{"formula": "GeSiO₄", "sg": "Cmmm", "case": "-1.5% strain applied along the [100] axis", "xc": "DFT (PBEsol)", "lowest q = 0 optical phonon frequency ν_opt (minus sign if imaginary) [cm-1]": 176.5, "ε_∞ (isotropic average)": 3.873}